{"compound": "PtAgCu₃ (11-20)", "space_group": "R3m, no. 160", "system": "film thickness 8.2 Å", "method": "r2SCAN meta-GGA", "remark": "doubtful: it includes the strain energy of another functional's geometry", "surface formation energy [J m-2]": 1.56}
{"compound": "InGa₂Sb₃ (100)", "space_group": "Imm2, no. 44", "system": "film thickness 8.8 Å", "method": "DFT (PBE)", "remark": "doubtful: it includes the strain energy of another functional's geometry", "surface formation energy [J m-2]": 0.41}
{"compound": "Ti₂AlN MAX phase (11-20)", "system": "film thickness 4.4 Å", "method": "DFT (PBEsol)", "surface formation energy [J m-2]": 2.44}
{"compound": "CsCl-type MgPd (110)", "system": "film thickness 9.0 Å", "method": "DFT (PBE)", "surface formation energy [J m-2]": 1.09}
{"compound": "BaHg (110)", "space_group": "Pm-3m, no. 221", "system": "film thickness 17.3 Å", "method": "PW91", "remark": "doubtful: it includes the strain energy of another functional's geometry", "surface formation energy [J m-2]": 0.42}
{"compound": "ordered Mg₀.₆Zn₀.₄O (100)", "space_group": "C2/m, no. 12", "system": "film thickness 12.9 Å", "method": "SevenNet-0 (machine-learned potential)", "surface formation energy [J m-2]": 2.25}
{"compound": "Ce2NAs", "space_group": "R-3m", "system": "(11-20) surface, 3.8 Å film", "method": "PET-OMat-S (machine-learned potential)", "surface formation energy [J m-2]": 0.50}
{"compound": "LiBiO3", "space_group": "R-3c", "system": "(11-20) surface, 5.4 Å film", "method": "DFT-LDA", "remark": "doubtful: it includes the strain energy of another functional's geometry", "surface formation energy [J m-2]": 1.28}